| crystal | case | theory | remark | Gibbs free energy change from the separated reactants to the product complex at 25 °C [kJ mol⁻¹] |
|---|---|---|---|---|
| breaking of the Ga-O bond by HF(aq) in gallium silicate modeled as the cluster Ga(OH)2(H2O)-OSi(OH)3 | 3 additional explicit water molecules, 1 M etchant, pathway in which the metal first binds the incoming group | PBE0-D3(BJ)/SMD//B3LYP-D4 | this method missed its lab check; includes the metal's uptake of water; the metal may hold too few waters; forms with a further bridge, which can be much lower, were left out | -18.4 |
| the aqueous cleavage of the Al-N bond of AlF2(H2O)-NHAl(OH)2(H2O) (a cluster model of AlN) by HF2⁻ | 3 further explicit waters, etchant at 1 mol/L, a path on which the metal first binds the new group | LC-ωPBE-D3(BJ)/SMD//B3LYP-D4 | this method missed its lab check; includes the metal's uptake of water; the metal may hold too few waters; forms with a further bridge, which can be much lower, were left out | -88.1 |
| wet-etch step in which aqueous HF2⁻ breaks the Ga-O bond of the Ga2O3 cluster model Ga(OH)F(H2O)-OGa(OH)2(H2O) | 3 additional explicit water molecules, 1 M etchant, pathway in which the metal first binds the incoming group | ωB97M-V/SMD//B3LYP-D4 | this method missed its lab check; includes the metal's uptake of water; the metal may hold too few waters; forms with a further bridge, which can be much lower, were left out | -45.4 |
| H3O⁺-promoted hydrolysis of the Si–N bond of the Si3N4 model cluster SiF3-N(SiH3)2 in water | 4 extra explicit H2O, [etchant] = 1 M, associative pathway | LC-ωPBE-D3(BJ)/SMD//B3LYP-D4 | this method missed its lab check; probably too high, as the hydronium must stay beside the bond | -10.4 |
| aqueous cleavage of the Si-Si bond of Si(NH2)3-SiH3 (a cluster model of silicon-rich nitride) by OH⁻ | 3 extra explicit H2O, [etchant] = 1 M, associative pathway | ωB97M-V/SMD//B3LYP-D4 | this method missed its lab check | -101.1 |
| Si(OH)3-Ge(SiH3)3 + HO2⁻ reaction in aqueous solution (Si–Ge bond oxidation, SiGe cluster model) | reactants plus 3 explicit H2O, etchant conc. 1 M, multistep oxidative route | PBE0-D3(BJ)/SMD//B3LYP-D4 | this method missed its lab check | -435.7 |
| wet-chemical Ge-Si bond oxidation in SiGe (Ge(SiH3)2(OH)-SiH3 cluster) by aqueous H2O2 containing HCl | nonconcerted oxidation, 3 additional explicit H₂O, 1 M preformed etchant complex | ωB97M-V/SMD//B3LYP-D4 | this method missed its lab check | -442.2 |
| wet-etch step in which aqueous F⁻ together with NH4⁺ breaks the Si-Ge bond of SiH2(OH)-GeH3 (cluster model for SiGe) | extra explicit H2O: 3, etchant: 1 mol/L, preassociated, mechanism: associative | PBE0-D3(BJ)/SMD//B3LYP-D4 | this method missed its lab check | -51.0 |